PaZrBi in I4/mmm by GGA-PBEsol -> formation enthalpy -0.12 eV atom⁻¹
Ti4Pt13Au3 in P-3m1 by r²SCAN -> formation enthalpy -0.70 eV atom⁻¹
ordered K0.5Na1.5Al2Te3 in C2/m by r²SCAN -> formation enthalpy -0.83 eV atom⁻¹
NaNb8In in Pmma by r2SCAN+rVV10 -> formation enthalpy 0.05 eV atom⁻¹
ScAl3C3 in Pnma by SCAN -> formation enthalpy -0.50 eV atom⁻¹
Ni2AlSi3 in P-3m1 by r²SCAN -> formation enthalpy -0.32 eV atom⁻¹
ordered Zn2In0.75Ga1.25O5 in P63/mmc by r²SCAN -> formation enthalpy -1.83 eV atom⁻¹
BaSrZrO4 in Pnma by HSE -> formation enthalpy -3.19 eV atom⁻¹
W4(N2H)(N3)23 in P1 by HSE06+D3 -> formation enthalpy 0.66 eV atom⁻¹
HgZn3Si21P3 in P-3m1 by r2SCAN+rVV10 -> formation enthalpy -0.05 eV atom⁻¹
TiTa8N in P4/nmm by r²SCAN -> formation enthalpy -0.34 eV atom⁻¹
Tl3Zr6N4 in P63/mmc by r²SCAN -> formation enthalpy -1.21 eV atom⁻¹